{"formula": "defect chalcopyrite ZnAl2Se4", "case": "(103) face", "xc": "r2SCAN+rVV10", "surface formation energy [J/m²]": 0.77}
{"formula": "hexagonal Al1 Hf2", "sg": "P63/mmc", "case": "(10-12) face", "xc": "r²SCAN", "surface formation energy [J/m²]": 1.98}
{"formula": "cubic Co2 Mo1 Zn1", "sg": "Fm-3m", "case": "(211) face", "xc": "r²SCAN", "surface formation energy [J/m²]": 2.74}
{"formula": "orthorhombic Al1 Na1 O2", "sg": "Pna21", "case": "(011) face", "xc": "r²SCAN", "surface formation energy [J/m²]": 1.47}
{"formula": "triclinic F8 S1", "sg": "P-1", "case": "(01-1) face", "xc": "r2SCAN+rVV10", "surface formation energy [J/m²]": 0.08}
{"formula": "triclinic Hf5 P10 Pa2 U2", "sg": "P-1", "case": "(1-10) face", "xc": "r²SCAN", "surface formation energy [J/m²]": 1.26}
{"formula": "double perovskite Ba2InNbO6", "case": "(311) face", "xc": "r²SCAN", "surface formation energy [J/m²]": 1.25}
{"formula": "Ni2SiO4", "sg": "Fd-3m", "case": "(310) surface", "xc": "r²SCAN", "surface formation energy [J/m²]": 1.84}
{"formula": "orthorhombic As2 Co1 Fe1 Ta1 Ti1", "sg": "Pmm2", "case": "(101) face, without spin polarization", "xc": "r²SCAN", "remark": "may be polar", "surface formation energy [J/m²]": 2.19}
{"formula": "cubic Mg1 Ru1 Sb1", "sg": "F-43m", "case": "(110) face", "xc": "r²SCAN", "surface formation energy [J/m²]": 1.05}
{"formula": "orthorhombic ordered Ta0.5Nb0.5CuAl", "sg": "Amm2", "case": "(311) face", "xc": "r²SCAN", "surface formation energy [J/m²]": 2.30}
{"formula": "monoclinic Be2 Mn1 O10 Si2 Y2", "sg": "P21/c", "case": "(010) face", "xc": "r2SCAN+U", "surface formation energy [J/m²]": 1.36}
{"formula": "2H-AlP", "case": "(10-10) face", "xc": "r2SCAN+rVV10", "surface formation energy [J/m²]": 1.04}
{"formula": "hexagonal Mo1 N3 Ti1 V1", "sg": "P-62c", "case": "(21-30) face", "xc": "r²SCAN", "surface formation energy [J/m²]": 3.17}
{"formula": "orthorhombic O4 Rb3 V1", "sg": "Pnma", "case": "(011) face", "xc": "r²SCAN", "surface formation energy [J/m²]": 0.30}
{"formula": "LaCuBi2", "sg": "P4/nmm", "case": "(101) surface", "xc": "r2SCAN+rVV10", "surface formation energy [J/m²]": 0.84}
{"formula": "rhombohedral Au1 Cl1 Li2 O4 Sc2", "sg": "R-3m", "case": "(0001) face, a different cut", "xc": "r²SCAN", "remark": "may be polar", "surface formation energy [J/m²]": 2.21}
{"formula": "Zn4Po3Se", "sg": "I-42m", "case": "(103) surface", "xc": "r²SCAN", "surface formation energy [J/m²]": 0.39}
{"formula": "cubic Co4 Mg1 Zr1", "sg": "F-43m", "case": "(100) face", "xc": "r²SCAN", "surface formation energy [J/m²]": 2.12}
{"formula": "monoclinic N2 O1 Zr2", "sg": "C2/c", "case": "(310) face", "xc": "GGA-PBEsol", "surface formation energy [J/m²]": 1.60}
{"formula": "trigonal Ca3 Ga3 Ge2 O14 Sb1", "sg": "P321", "case": "(11-21) face", "xc": "GGA-PBEsol", "surface formation energy [J/m²]": 1.03}
{"formula": "rhombohedral B1 Pd6 Y2", "sg": "R-3m", "case": "(21-31) face", "xc": "r²SCAN", "surface formation energy [J/m²]": 1.52}
{"formula": "monoclinic Mn5 Si1", "sg": "C2/m", "case": "(010) face", "xc": "r²SCAN", "surface formation energy [J/m²]": 1.84}
{"formula": "orthorhombic Au1 C8 Cs1", "sg": "Pmmm", "case": "(001) face", "xc": "r2SCAN+rVV10", "remark": "perhaps lowered by a distortion", "surface formation energy [J/m²]": 0.34}
{"formula": "rhombohedral Al1 Nb6 Tc7", "sg": "R-3", "case": "(8-3-52) face", "xc": "r²SCAN", "surface formation energy [J/m²]": 3.00}
{"formula": "triclinic Be1 Ca7 Mn8 O48 Te8", "sg": "P1", "case": "(011) face", "xc": "r2SCAN+U", "remark": "may be polar", "surface formation energy [J/m²]": 1.17}
{"formula": "cubic ordered Hg0.25Cd0.75S", "sg": "P-43m", "case": "(100) face", "xc": "r2SCAN+rVV10", "surface formation energy [J/m²]": 0.53}
{"formula": "tetragonal Ge2 Si1 V1 W4", "sg": "I4/mcm", "case": "(111) face", "xc": "r²SCAN", "surface formation energy [J/m²]": 2.26}
{"formula": "tetragonal ordered In0.5Ga0.5N", "sg": "P-4m2", "case": "(118) face", "xc": "r²SCAN", "surface formation energy [J/m²]": 1.64}
{"formula": "tetragonal Ga5 Ni1 Sc1", "sg": "P4/mmm", "case": "(112) face, without spin polarization", "xc": "r²SCAN", "surface formation energy [J/m²]": 0.96}
{"formula": "orthorhombic Sn1 Zr2", "sg": "Pnma", "case": "(102) face", "xc": "r²SCAN", "surface formation energy [J/m²]": 1.55}
{"formula": "hexagonal As5 C6 Hf10", "sg": "P-6m2", "case": "(0001) face", "xc": "r²SCAN", "surface formation energy [J/m²]": 0.21}